Simulation summary

Formula, Symmetry, System, Theory, Remark, Result
(010)-oriented Ga2GeSiO7 surface, Cm, 8.1 Å film, PBE+D3(BJ), -, E_vac − E_VBM 7.53 eV
(11-20)-oriented AlCo surface, P-6m2, 8.1 Å film, PBEsol, -, average nearest-neighbour interatomic distance 2.368 angstrom; extent of the slab's atomic coordinates along the surface normal 6.991 angstrom; shortest nearest-neighbor distance 2.317 angstrom
(100)-oriented CrGeTe2 surface, Pnnm, 6.8 Å film, PBE, doubtful, density of electronic states g(E) within roughly 0.2 eV on either side of the Fermi level 0.197 states/eV per atom; spin polarization around the Fermi energy 83.75 %
YRh3B, R-3m, "Hf substituting for Y, 1 in 7", LAK, doubtful, density of electronic states g(E) within roughly 0.4 eV on either side of the Fermi level 0.474 states/eV per atom
Ga3AlAs4, P3m1, "(11-20) surface, 4.0 Å film", PBEsol, -, surface energy 0.56 J m-2
(11-20)-oriented ordered Mg0.5Zn0.5O surface, P3m1, 6.6 Å film, PBE0@PBE, -, conduction band minimum below the vacuum level 3.01 eV
(100)-oriented ordered HgS0.2Te0.8 surface, Imm2, 6.8 Å film, PBEsol, -, average nearest-neighbour interatomic distance 2.675 angstrom; extent of the slab's atomic coordinates along the surface normal 5.038 angstrom; shortest nearest-neighbor distance 2.490 angstrom
(110)-oriented HfSnO4 surface, I4_1/amd, 9.6 Å film, r2SCAN, -, E_vac − E_VBM 7.46 eV
gallium niobate (GaNbO4), Cmmm, "(010) face, 6.7 Å film", PET-OMat-S+D3(BJ) (machine-learned potential), -, surface energy 0.45 J m-2
GaTeCl, Pnnm, "free-standing 2D crystal, 1 layer", r2SCAN+D3(BJ), -, hole effective mass (harmonic mean over directions) 0.301 m_e
hafnium ditelluride (HfTe2), -, "neutral Te-on-Hf antisite defect in a sheet, 36-atom cell", PBEsol, -, work function Φ 4.66 eV
Sn3S5Se, Cm, "sheet, 2 layers", PET-MAD-S 1.6+D3(BJ) (machine-learned potential), -, cleavage energy 0.31 J m-2
RbLiO, Pnma, -, PBEsol, -, mean electronic dielectric constant ε∞ 3.241; orientationally averaged refractive index in the long-wavelength limit 1.800
cadmium chloride (CdCl2), R-3m, "neutral missing Cl atom, 48-atom cell", r2SCAN+D3(BJ), -, total magnetization of the cell 1 μB; maximum atom-resolved spin moment 0.061 μB
(110)-oriented MgHf2N3I surface, P4/mmm, 6.7 Å film, PBE, -, surface energy 0.60 J m-2
Sn2BrI3, P3m1, "neutral Sn vacancy (next to 6 I), 24-atom cell, from the pure elements", optB88-vdW, doubtful: it includes the strain energy of another functional's geometry, defect formation energy 2.32 eV